Computed values

We ran DFT-PBEsol on Sr3Cu2AgZn3 (space group P-62c) (remark: doubtful: the cell and its end members may not have kept one structure) and found that its ΔE_mix vs. P-62m SrAgZn and P-62m SrCuZn is 2.106 meV/atom.